Formula; Symmetry; Case; Method; Remark; Result
monoclinic CdZnSr2O2Se2; #8; -; DFT-PBEsol; -; "lowest optical phonon frequency at Γ (imaginary shown as negative) 42.63 1/cm; direction-averaged optical dielectric constant 5.290; n∞ (orientational average) 2.300"
monoclinic NbNi; #11; lattice fixed to that of NiHf; BEEF-vdW; -; lowest optical phonon frequency at Γ (imaginary shown as negative) 106.4 1/cm
CuIn; P63/mmc; -1.5% uniaxial strain along [1-100]; DFT-PBEsol; -; lowest optical phonon frequency at Γ (imaginary shown as negative) 107.9 1/cm
monoclinic ordered Hg0.25Zn0.75S; #8; P = 1.5 GPa; MACE-MPA-0 (machine-learned potential); -; lowest optical phonon frequency at Γ (imaginary shown as negative) 36.02 1/cm
orthorhombic BiBaS3; #74; -; DFT-HSE06; -; lowest optical phonon frequency at Γ (imaginary shown as negative) -50.07 1/cm
BaPdZn2Si; I4mm; +4.5% shear strain between [110] and [001]; SevenNet-l3i5 (machine-learned potential); -; lowest optical phonon frequency at Γ (imaginary shown as negative) 62.67 1/cm
Cu2HgSnS4; I-42m; -1.5% biaxial strain in the (001) plane; MACE-MPA-0 (machine-learned potential); -; lowest optical phonon frequency at Γ (imaginary shown as negative) 46.20 1/cm
monoclinic Al2Ga2Te3Se3; #8; lattice fixed to that of Ga2Al2Te3S3; rVV10; -; lowest optical phonon frequency at Γ (imaginary shown as negative) 37.36 1/cm
monoclinic Cd2PCl2; #12; -; DFT-r2SCAN; -; "lowest optical phonon frequency at Γ (imaginary shown as negative) -39.76 1/cm; direction-averaged optical dielectric constant 5.025; n∞ (orientational average) 2.242"
hexagonal TeAsI; #186; -; DFT (LDA); -; lowest optical phonon frequency at Γ (imaginary shown as negative) 24.05 1/cm
tetragonal Rh4W; #139; -; DFT-HSE06; -; lowest optical phonon frequency at Γ (imaginary shown as negative) 96.35 1/cm
hexagonal Li5Mg; #189; lattice fixed to that of MgSn5; SevenNet-0 (machine-learned potential); -; lowest optical phonon frequency at Γ (imaginary shown as negative) 107.0 1/cm
Au6LiAg; Cmmm; +1.5% uniaxial strain along [010]; MACE-MPA-0 (machine-learned potential); -; lowest optical phonon frequency at Γ (imaginary shown as negative) 45.45 1/cm
rhombohedral VScN2; #166; lattice fixed to that of ScTiN2; PET-MAD-S 1.6 (machine-learned potential); -; lowest optical phonon frequency at Γ (imaginary shown as negative) 172.7 1/cm
orthorhombic MoTaNb2; #47; lattice fixed to that of Nb2WMo; DFT (LDA); -; lowest optical phonon frequency at Γ (imaginary shown as negative) 159.6 1/cm
orthorhombic CuZnSb2; #38; -; PET-OMat-S (machine-learned potential); -; lowest optical phonon frequency at Γ (imaginary shown as negative) 69.89 1/cm
tetragonal BeMg3P2O; #123; -; MACE-MPA-0 (machine-learned potential); -; lowest optical phonon frequency at Γ (imaginary shown as negative) -255.1 1/cm
tetragonal Cu3AgPt2; #123; -; EAM (force field); doubtful: it relaxed to a cell whose proportions differ from the given one's by over 8%; lowest optical phonon frequency at Γ (imaginary shown as negative) 60.24 1/cm
tetragonal InPt2Ta2; #139; -; DFT-PBEsol; -; lowest optical phonon frequency at Γ (imaginary shown as negative) 64.31 1/cm
rhombohedral NiPdO2; #166; (0001) in-plane biaxial strain of +1%; MACE-MPA-0 (machine-learned potential); -; lowest optical phonon frequency at Γ (imaginary shown as negative) 111.4 1/cm
tetragonal Zn3Ni2Rh; #123; -; DFT-r2SCAN; -; lowest optical phonon frequency at Γ (imaginary shown as negative) 118.3 1/cm
SrAuP; P-6m2; -; AM05; -; lowest optical phonon frequency at Γ (imaginary shown as negative) 98.15 1/cm
monoclinic At2I; #5; -; rVV10; -; lowest optical phonon frequency at Γ (imaginary shown as negative) 14.32 1/cm
Rb2BaThS4; P2/m; -; DFT-r2SCAN; -; "lowest optical phonon frequency at Γ (imaginary shown as negative) 44.18 1/cm; direction-averaged optical dielectric constant 4.066; n∞ (orientational average) 2.016"
cubic AlZnMgEu; #216; P = 1.5 GPa; MACE-MPA-0 (machine-learned potential); -; lowest optical phonon frequency at Γ (imaginary shown as negative) 116.3 1/cm
cubic K6OTe2; #225; -; DFT-PBEsol; -; "lowest optical phonon frequency at Γ (imaginary shown as negative) 35.07 1/cm; direction-averaged optical dielectric constant 4.332; n∞ (orientational average) 2.081; Δn (ne − no) 0.000"
trigonal WNbSSe3; #156; (0001) in-plane biaxial strain of -0.8%; rVV10; -; lowest optical phonon frequency at Γ (imaginary shown as negative) 21.30 1/cm
rhombohedral Cu3RuLa2; #166; -; DFT-PBEsol; -; "lowest optical phonon frequency at Γ (imaginary shown as negative) 87.49 1/cm; phonon resistivity ρph perpendicular to c at T = 300 K 76.40 uOhm cm; ρph(300 K) along c 104.4 uOhm cm; EPC constant λ 1.300; electron mean free path at 300 K 2.227 nm"
rhombohedral ordered Ge0.3Si0.7; #160; +1.5% equibiaxial strain in (0001), other strain components zero; Tersoff (force field); -; lowest optical phonon frequency at Γ (imaginary shown as negative) 69.61 1/cm
tetragonal InLi2Cl3; #115; P = 4 GPa; DFT (LDA); -; "lowest optical phonon frequency at Γ (imaginary shown as negative) 45.01 1/cm; direction-averaged optical dielectric constant 4.204; n∞ (orientational average) 2.050; Δn (ne − no) -0.195"
trigonal Ga5InP6; #156; -; PET-OMat-S+D3(BJ) (machine-learned potential); -; "lowest optical phonon frequency at Γ (imaginary shown as negative) 40.57 1/cm; average κL at 300 K 40.49 W m-1 K-1; κ_lat ⊥ c at 300 K 47.51 W m-1 K-1; κL along the c axis at 300 K 26.46 W m-1 K-1; mean phonon thermal conductivity κph at 300 K, excluding phonon-isotope scattering 42.99 W m-1 K-1"
V2GeC; P63/mmc; -; DFT-PBEsol; -; lowest optical phonon frequency at Γ (imaginary shown as negative) 116.8 1/cm